## niobium metal (Nb) in Im-3m, no. 229, fluorine interstitial at a 71° mixed dislocation with Burgers vector b = 1/2⟨111⟩, slip vector 1/2⟨111⟩ on (110), line sense along ⟨111⟩, one defect per 8.5 Å of dislocation length
GGA-PBEsol results
shortest bond length of F at the dislocation core: 2.15 Å
Löwdin charge on F at the dislocation core: -0.38 e
distance of the lowest-energy site from the dislocation core centre: 1.9 Å
excess Voronoi volume of the lowest-energy site, evaluated in the undecorated dislocation core: 4.2 %